1. Hf5BSb3 (P63/mcm), (10-10) surface: r2SCAN meta-GGA γ_surf 1.14 J m⁻²
2. monoclinic Pd5B2 (C2/c), (100) surface plane: r2SCAN meta-GGA γ_surf 1.58 J m⁻²